r2SCAN predicts that CoPt4Ge3 (space group I4/mmm) (on the lattice of CoPt4Cu3) has a net magnetic moment μ of 0.00 μ_B/atom.